| Crystal | Space group | System | Theory | Result |
|---|---|---|---|---|
| La3InTe6 | Cmc21 | - | r²SCAN | mass per unit volume 5.76 g/cm3; energy relative to competing phases 22 meV atom⁻¹; cohesive energy E_c 4.29 eV per atom |
| GaNbO3 | R-3 | - | r2SCAN+rVV10 | magnetic moment per atom 0.00 Bohr magnetons per atom |
| Ge2AsS2 | C2/m | - | r2SCAN+D4 | heat of formation -0.08 eV per atom |
| La3AlC3 | P21/c | - | r²SCAN | mass per unit volume 6.05 g/cm3; energy relative to competing phases 182 meV atom⁻¹; cohesive energy E_c 5.65 eV per atom |
| HfNbB2 | Amm2 | (001) face | r²SCAN | surface energy per unit area 2.58 J/m^2 |
| LiNiVO4 | Imma | - | r2SCAN+U | magnetic moment per atom 0.00 Bohr magnetons per atom |
| Ba2Pd3P3 | Immm | - | r²SCAN | magnetic moment per atom 0.00 Bohr magnetons per atom |
| CaMoO3 | Pnma | - | PBEsol | average surface energy of the equilibrium crystal shape 1.37 J/m^2; largest {hkl} Wulff area fraction 25 %; equilibrium morphology flatness 1.01; particle elongation (Gibbs–Wulff construction) 1.01; sphericity of the Wulff shape 0.96; formation energy E_f of 5 nm NPs -2.333 eV per atom |